First-principles data

With PET-MAD-S 1.6 (machine-learned potential), we obtain for B2 RhAl (Pm-3m) (-1% biaxial strain in the (110) plane) a strain energy per atom of 3.044 meV atom⁻¹ and a mean biaxial stress (tension positive) of -3.783 GPa.
With PET-OMat-S (machine-learned potential), we obtain for Al2PSb (I-42d, no. 122) (ε = -2.4% along [100], all other strain components zero) a strain energy per atom of 4.437 meV atom⁻¹ and a σ_uniaxial (tensile > 0) of -2.378 GPa.